wurtzite GaN, complex of an In dopant on a Ga site and a Li dopant on a Ga site, charge -2, atom: N with 2 Ga at 1.87 Å, 1 Li at 2.00 Å and 1 In at 2.06 Å, 2.0 Å from the defect; r²SCAN; Bader charge of N (ground state) -1.62 e; change in the Bader charge of N (from the perfect crystal) -0.01 e
non-crystalline Si3N4 functionalized with NH2 at 4.3 groups/nm² and NH at 4.3 groups/nm², N atom (in a molecule with no bond to the surface; bonded to 2 C and Si; one of 2 alike) of intact adsorbed SiMe2(NMe2)2, at a coverage of 0.86/nm²; r2SCAN on r2SCAN+rVV10 geometries (remark: one small patch, and a learned potential made the glass; the surface is metastable, as it has a lower form); Bader charge of N (ground state) -1.56 e; Bader charge of N (with the core hole, counting its charge) -1.34 e; adsorbate's gain of Bader electrons with the core hole (which overstates the charge transfer) 0.05
hydroxyl-covered (0001) face of alpha-Al2O3 bearing 15.3 bridged OH groups per square nanometre, N atom (in NH; bonded to H, and to O of the surface; donating an H bond to O) of reacted atomic N (turned into NH (with H from the slab, on O)), at a coverage of 0.73/nm²; r2SCAN on r2SCAN+rVV10 geometries (remark: other products may be lower); Bader charge of N (ground state) -0.29 e; local spin moment of N (ground state) 0.53 μB
wurtzite AlN (P63mc), Be on Al's site next to C on N's site, charge 0; r²SCAN; Bader charge of N (mean over 3 atoms 2.2 Å from the defect's centre) -2.39 e; Bader charge of Al (mean over 3 atoms 2.5 Å from the defect's centre) 2.37 e; Bader charge of N (one atom 3.3 Å from the defect's centre) -2.40 e; Bader charge of Al (mean over 3 atoms 3.8 Å from the defect's centre) 2.40 e; Bader charge of N (one atom 3.9 Å from the defect's centre) -2.40 e; Bader charge of N (mean over 3 atoms 4.0 Å from the defect's centre) -2.35 e
clean rutile-TiO2(110) slab, N atom (in H3N2; bonded to H and N, and to Ti of the surface; accepting an H bond from O) of the adsorbed product of the step N2H4 → NHNH2* + H* (N2H4 dissociates at a bond to H), at a coverage of 0.87/nm²; r2SCAN on r2SCAN+rVV10 geometries (remark: the product may have lower forms); Bader charge of N (ground state) -0.85 e; Bader charge of N (with the core hole, counting its charge) -0.86 e; adsorbate's gain of Bader electrons with the core hole (which overstates the charge transfer) 0.43
fluorinated monoclinic HfO2(-111), with 18.3 F per nm², N atom (bonded to 2 C and Hf; one of 3 alike) of intact adsorbed Hf(NEtMe)4, coverage 0.76 per nm²; r2SCAN on r2SCAN+rVV10 geometries (remark: the surface is metastable, as it has a lower form; a bond of the surface opens); Bader charge of N (ground state) -1.28 e; Bader charge of N (with the core hole, counting its charge) -1.19 e; adsorbate's gain of Bader electrons with the core hole (which overstates the charge transfer) 0.08; range of the initial-state N 1s shifts over the like atoms (highest less lowest) 0.26 eV
Ge(100)-(2×1), with one H on each dimer atom, N atom (in F2N; bonded to 2 F, and to Ge of the surface) of reacted NF3 (split into F2N (on Ge) and F (on Ge)), coverage 0.78 per nm²; r2SCAN on r2SCAN+rVV10 geometries (remark: other products may be lower; less sure, as electrons probably drifted into a level that the hole pulls down); Bader charge of N (with the core hole, counting its charge) 0.09 e; adsorbate's gain of Bader electrons with the core hole (which overstates the charge transfer) 0.53